Calculated properties

At the r²SCAN level, CrPtF6 in P-1 (on the lattice of CuPtF6) (remark: doubtful) shows an electron effective mass of 1.60 m_e.
According to MS2, FeSn (iron monostannide) in P6/mmm has a density of states within about 0.2 eV of the Fermi level of 0.617 states/eV per atom, a spin polarisation near the Fermi level of -4.50 % and a largest spin moment on one atom of 2.008 μB. When it is measured, the ordered moment is 1.5 μB (hexagonal, for Fe, neutron diffraction).
According to HSE06, MgLa2PbO6 in R-3 has a computed smallest direct gap of 4.386 eV and a median energy of the optical transitions of 9.597 eV.
At the MACE-MPA-0 (machine-learned potential) level, BaAuAl in Pnma shows a volume of 29.6 Å³/atom.
At the optB88-vdW level, TaWIr3Co3 in Amm2 (20 GPa) shows a density of states within about 0.2 eV of the Fermi level of 0.672 states/eV per atom and a largest spin moment on one atom of 0.008 μB.
According to r2SCAN+rVV10, Zr2MnZn in P4/mmm (2.5 GPa) has a volume of 16.7 Å³/atom.
At the HSE06 level, Ag2LiSbS4 in I-42m shows a computed band gap of 1.76 eV.
According to MS-B86bl, BaZnSb2 in P4/nmm (+2.4% biaxial strain in the (001) plane) has a computed band gap of 0.00 eV.
According to r²SCAN, LaY2Fe9 in R-3m (remark: doubtful: it includes the strain energy of another functional's geometry) has a formation energy of 0.11 eV/atom.
According to rSCAN, WTi2Al3 in Amm2 (+2.4% uniaxial strain along [001]) has a density of states within about 0.2 eV of the Fermi level of 0.638 states/eV per atom.
At the r2SCAN+D3(BJ) level, Al2In4N3As3 in Amm2 shows a volume of 19.4 Å³/atom.
According to PBEsol, FePd3Pt5 in Imm2 (ferromagnetic) has a volume of 14.5 Å³/atom.